{"formula": "3C-carborundum", "case": "Be at the Si position, q = -1, 1 unpaired spin, defect density 1e20 cm⁻³, without phonon-carrier scattering", "xc": "PBEsol (partly with r2SCAN force constants) + T-matrix and Boltzmann transport", "remark": "the same calculation in r2SCAN missed its lab check on dopants that give free carriers; the defect's scattering is probably a little low; leaves out scattering by the defect's spin or reorientation; may not be converged in the phonon mesh; from a small supercell, whose images affect the defect strongly; sensitive to a small gap between the defect's levels", "thermal conductivity (lattice part, 200 K) [W/(m·K)]": 424, "thermal conductivity (lattice part, 400 K) [W/(m·K)]": 209, "thermal conductivity (lattice part, 600 K) [W/(m·K)]": 143}